Q: What does GGA-PBEsol give for cleavage through a sheet of Au on Co sites in the (0001) plane of Co (P63/mmc) (4.78 Au per nm² or 1 per 4 primitive cells of the plane, neutral cell, cut between atomic planes 1.98 Å apart, with Au on the relaxed surface after cleaving)?
A: The work function (of the face with Au) is 5.33 eV.

Q: What does r²SCAN give for the (100) surface of Pb (metallic lead) (Fm-3m) (17.5 Å slab, relaxed in the 1×1 cell, cut between atomic planes 2.50 Å apart)?
A: The work function is 3.87 eV.
When the (100) surface of Pb (Fm-3m) is measured, the work function is 4.01 eV ((100) face).

Q: What does r²SCAN give for brittle cleavage along a (100) sheet of C solutes occupying N lattice sites in TiN (titanium mononitride) (Fm-3m) (2.79 C per nm² or 1 per 4 primitive cells of the plane, neutral cell, cut between atomic planes 2.12 Å apart, with Ti and N outermost on both sides, with C on the relaxed surface after cleaving)?
A: The work function (of the face with C) is 3.01 eV.

Q: What does GGA-PBEsol give for 2 ML of pseudomorphic Mo on Ru(0001) (remark: the added element's arrangement is assumed)?
A: The work function is 5.07 eV.

Q: What does GGA-PBEsol give for a 2D triangular Cu_15 cluster adsorbed on the (111) facet of Cu (copper) (Fm-3m) (unreconstructed, one layer high on the crystal's own sites, 6×6 cell, bounded by A steps (square microfacets))?
A: The work function is 4.54 eV.

Task: estimate the r²SCAN result for brittle cleavage along a (10-10) sheet of Pd solutes occupying Ta lattice sites in TaN (tantalum mononitride) (P-6m2) (WC-type structure, 2.95 Pd per nm² or 1 per 4 primitive cells of the plane, neutral cell, cut between atomic planes 1.70 Å apart, with N outermost on one side and Ta on the other, with Pd on the relaxed surface after cleaving) (remark: r2SCAN probably overstates the clean faces' magnetism; the clean faces are a reconstruction, which may need heat to form).
Answer: work function (of the face with Pd, on the side cut with Ta outermost) 4.59 eV

Task: estimate the r²SCAN result for the (0001) surface of ZnO (P63mc) (wurtzite structure, 20.9 Å slab, relaxed in the 1×1 cell, cut between atomic planes 1.98 Å apart, with Zn outermost on one side and O on the other) (remark: may depend on the slab's thickness).
Answer: work function (on the side cut with Zn outermost) 3.27 eV and work function (on the side cut with O outermost) 7.14 eV

Task: estimate the r²SCAN+rVV10 on rescaled PBEsol geometries result for the (354) surface of Pt (platinum) (Fm-3m) (unreconstructed, vicinal to (111)) (remark: not checked against measurements).
Answer: work function 5.63 eV
Measurements on Pt (fcc, Fm-3m) find a work function of 5.65 eV (298 K).